{"formula": "bare (111) face of rhodium", "case": "inhibitor layer of (dimethylamino)trimethylsilane (bound by SiMe3(NMe2) → SiC5H14N* + ½ H2), 1.0 molecules per nm² in a 0.99 nm² surface cell", "xc": "r²SCAN+rVV10", "fraction of the surface covered by the molecules' van der Waals spheres": 0.44, "diameter of the widest opening [Å]": 4.9, "mean height of the molecules' top atoms above the surface [Å]": 5.4}